Simulation summary

Task: estimate the rMS-RPBEl result for a neutral vacant Se site in Nb₂Pt₃S₈Se₂ (P-3m1) (45-atom supercell, referenced to the pure elements) (remark: doubtful: it includes the strain energy of another functional's geometry).
Answer: ΔEf 1.03 eV